- adsorbed 4-atom Au cluster on hydroxylated monoclinic-phase HfO2(-111) carrying 2.3 terminal and 2.3 bridging OH per nm², most stable isomer lying flat on the surface: r²SCAN+rVV10 shortest Au-Au distance within the cluster 2.51 Å, shortest distance to a surface O atom 2.15 Å, net Bader charge on the cluster -0.22 e, net Hirshfeld spin moment on the cluster 0.0 μB, adhesion energy against the free cluster frozen in this shape (positive if bound) 4.19 eV
- Au_2 on single-layer MoSe2, most stable isomer lying flat on the surface: r²SCAN+rVV10 shortest Au-Au distance within the cluster 2.54 Å, shortest distance to a surface Se atom 2.58 Å, net Bader charge on the cluster -0.08 e, net Hirshfeld spin moment on the cluster 0.0 μB, adhesion energy against the free cluster frozen in this shape (positive if bound) 1.20 eV